AgCuAl2Te4 [I-4]; r2SCAN; clamped-ion permittivity ε∞ computed with the r2SCAN functional: 8.15
orthorhombic Cu2CdGeS4; r2SCAN; clamped-ion permittivity ε∞ computed with the r2SCAN functional: 7.82
monoclinic scandium selenide ScSe2 [C2/m, #12]; r2SCAN; clamped-ion permittivity ε∞ computed with the r2SCAN functional: 8.92
Ag2InGaTe4 [I-4]; r2SCAN; clamped-ion permittivity ε∞ computed with the r2SCAN functional: 9.87
cubic NaCa4B3N6 [Im-3m, #229]; r2SCAN; clamped-ion permittivity ε∞ computed with the r2SCAN functional: 3.98
rhombohedral calcium tin oxide Ca2Sn3O8 [R-3m, #166]; r2SCAN; clamped-ion permittivity ε∞ computed with the r2SCAN functional: 3.43